{"compound": "InP (indium phosphide)", "space_group": "F4̄3m", "system": "ordered substitutional alloy with Ge occupying 1/8 of the In sites, neutral In₇GeP₈ supercell, space group F4̄3m, (111)[112̄] shear, all other stress components relaxed", "method": "r2SCAN", "strain normal to the shear plane at 42% shear strain [%]": -2.5}